* IrCo$_6$Ti$_5$ [Cmmm]: HSE electronic DOS in a window of about ±0.4 eV centered on the Fermi energy 0.434 states/eV per atom
* Ti$_3$MoPd$_2$ [P$\bar{3}$m1]: r²SCAN electronic DOS in a window of about ±0.4 eV centered on the Fermi energy 0.924 states/eV per atom